Calculated properties

1. SnSc2MgO6 (No. 164): rev-vdW-DF2 onset of the high-absorption region (α ≥ 10/μm) 3.344 eV, optical reflectivity at a wavelength of 589 nm 14.75 %, refractive index at a wavelength of 589 nm 2.241, optical constant k at λ = 589 nm 0.101, refractive index at a wavelength of 193 nm 2.359, optical constant k at λ = 193 nm 0.852
2. rock-salt ScP (Fm-3m): r2SCAN meta-GGA N(E) within ~0.2 eV of E_F 0.102 states/eV per atom, shear modulus (VRH average) 70.11 GPa, E_VRH 171.2 GPa, second-order elastic constant C11 228.1 GPa, second-order elastic constant C12 39.63 GPa, second-order elastic constant C44 57.44 GPa
3. ordered AgIn0.25Ga0.25Al0.5S2 (No. 38): HSE06 hybrid DFT formation energy from the elements -0.71 eV/atom
4. Fe3B (No. 62), under biaxial strain of +2% in the (010) plane: HSE06 hybrid DFT theoretical bandgap 0.00 eV